First-principles data

KNd2CuS4 [Cmcm], at 600 K | DFT-r2SCAN | a-axis phonon thermal conductivity κ_ph 1.4 W m⁻¹ K⁻¹ | lattice thermal conductivity along the b axis 0.82 W m⁻¹ K⁻¹ | κ_lat (c axis) 0.93 W m⁻¹ K⁻¹
RbCu2TaTe4 [Ama2] | r²SCAN + SOC (remark: The undoped crystal's own electrons and holes change the coefficient by 10 μV/K or more up to 10¹⁸ per cm³ at 900 K, and the second set's often at heavier doping and lower temperature too. Those values hang on the gap, and on giving electrons and holes the same relaxation time. r2SCAN usually makes a gap too narrow. HSE06 gives these bands a gap of 1.70 eV) | thermoelectric power of the undoped crystal parallel to the a axis at 900 K 543 μV K⁻¹ | undoped b-axis Seebeck coefficient at 900 K 377 μV K⁻¹ | Seebeck coefficient along c at zero doping and T = 900 K 109 μV K⁻¹
BaInGaF6 [P3m1] | DFT-r2SCAN | mean atomic volume 14.9 A^3/atom
Ca2BiScO6 [P2_1/c], p-type conduction | r²SCAN + SOC | S (300 K, doping 1e+18 cm⁻³) 742 μV K⁻¹ | S (300 K, doping 1e+19 cm⁻³) 544 μV K⁻¹ | S (300 K, doping 1e+20 cm⁻³) 349 μV K⁻¹ | S (300 K, doping 1e+21 cm⁻³) 170 μV K⁻¹
1T-PtS2 | DFT-r2SCAN | Frohlich parameter (hole) 0.068 | electron Fröhlich coupling constant 0.051
Ba3Zr2TiO9 [P-3m1], at 300 K | DFT-r2SCAN | cubic-to-harmonic force ratio in percent at classical thermal displacements 13 | 100 × τ_4ph⁻¹/τ_total⁻¹ for heat-carrying modes 11 | coherence contribution to lattice thermal conductivity in percent 18
Sr2ScAlO5 [Ima2] | DFT-r2SCAN | rms atomic displacement of strontium per Cartesian direction at 0 K 0.041 Å | rms atomic displacement of scandium per Cartesian direction at 0 K 0.040 Å | rms atomic displacement of aluminum per Cartesian direction at 0 K 0.042 Å | rms atomic displacement of oxygen per Cartesian direction at 0 K 0.060 Å
palladinite (PdO), at 600 K | DFT-r2SCAN | lattice thermal conductivity along the a axis within a single 100 nm grain 24 W m⁻¹ K⁻¹ | lattice thermal conductivity along the b axis within a single 100 nm grain 24 W m⁻¹ K⁻¹ | grain-interior phonon thermal conductivity parallel to c at 100 nm grain size 22 W m⁻¹ K⁻¹
GaO [P4_12_12] | DFT-r2SCAN | ε_∞ 3.76 | phonon contribution to the static permittivity 3.12 | refractive index n 1.94 | refractive index anisotropy (Δn) 0.121 | sub-gap reflectivity R 0.102 | electronic polarizability 3.67 Å³ per formula unit
Ba3Sc2O5Se [P4/mmm] | DFT-r2SCAN | ε_∞ 4.61 | phonon contribution to the static permittivity 18.6 | refractive index n 2.15 | refractive index anisotropy (Δn) 0.018 | sub-gap reflectivity R 0.133 | electronic polarizability 26.1 Å³ per formula unit
Bi7O5F11 [C2] | DFT-r2SCAN | highest linear electro-optical (Pockels) coefficient 1.86 pm/V | max. electro-optic FOM (n³r) 14.6 pm/V | highest n³r normalized by the relative permittivity in the field direction 0.48 pm/V
PtSn3S8 [R-3m], at 600 K | r²SCAN+rVV10 | median phonon group velocity (heat-carrying modes, κ_max direction) 2.7 km/s | median relaxation time of heat-carrying phonons along the highest-κ direction 11 ps
SeS [P1], at 300 K | r²SCAN+rVV10 | cubic-to-harmonic force ratio in percent at classical thermal displacements 19 | 100 × τ_4ph⁻¹/τ_total⁻¹ for heat-carrying modes 13 | coherence contribution to lattice thermal conductivity in percent 13
MnF4 [I41/a] | r²SCAN+U | 298 K rms displacement ⟨u_c²⟩^(1/2) of manganese atoms 0.108 Å | rms thermal displacement of Mn atoms normal to the c axis at 298 K 0.082 Å | 298 K rms displacement ⟨u_c²⟩^(1/2) of fluorine atoms 0.128 Å | rms thermal displacement of F atoms normal to the c axis at 298 K 0.120 Å
BaZn5 [Cmcm] | DFT-r2SCAN | superconducting transition temperature for μ* = 0.10 0.89 K | superconducting transition temperature for μ* = 0.16 0.19 K
InP4N7 [Pmn2_1], at 600 K | DFT-r2SCAN | 50% thermal conductivity accumulation frequency 249 cm^-1 | 90% thermal conductivity accumulation frequency 524 cm^-1